First-principles data

Fe7Ni (space group P-6m2) / MEAM (force field) / C44 45.36 GPa / VRH Poisson's ratio 0.366 / speed of sound (longitudinal, polycrystalline) 5.525 km s⁻¹ / aggregate shear-wave velocity V_S 2.537 km s⁻¹ / Θ_D (elastic) 375.0 K
germanium diselenide (GeSe₂), nanosheet, lattice fixed to that of GeS₂ / DFT (PBE) / average nearest-neighbor distance ⟨d_NN⟩ 2.365 Å / thickness d from the bottommost to the topmost atom 3.166 Å / ⟨d⟩ from the Se site to its 2 NNs 2.365 Å
AgInPb₂ (space group P6̄m2) / DFT-LDA / lowest Γ-point phonon frequency excluding acoustic modes (imaginary reported as negative) 34.30 cm-1
half-Heusler MgCuBi (space group F-43m) / r2SCAN+D3(BJ) / electronic density of states near the Fermi level (within about 0.2 eV) 0.149 states/eV per atom / G_VRH 36.36 GPa / VRH Young's modulus 92.67 GPa / C11 107.0 GPa / C12 49.17 GPa / C44 42.36 GPa
tetragonal platinum(II) sulfide, biaxially strained by +1.5% in the (100) plane, cell otherwise fixed / GW (G0W0 from PBE) / theoretical E_gap 0.98 eV [expt.: PtS (tetragonal, B17, P42/mmc): band gap 0.64 eV (polycrystal, thermal gap, p-type)]
SnSiGe2 (space group P3m1), +3% biaxial strain in the (0001) plane, other dimensions held / DFT-LDA (remark: without LO-TO splitting) / highest optical phonon frequency at Γ 339 cm-1
ordered AlTe₀.₂₅Se₀.₅S₀.₂₅ (space group P3m1), biaxially strained by +1.5% in the (0001) plane, cell otherwise fixed / PBE0 / theoretical smallest direct gap 2.812 eV
Al3P2As (space group Imm2) / PET-OMat-S (machine-learned potential) / volume 21.7 Å3/atom